compound  space group  case  theory  volume per atom [Å³/atom]
Ag4CuNiSn2  Pm  +0.8% equibiaxial strain in (100)  PBE  18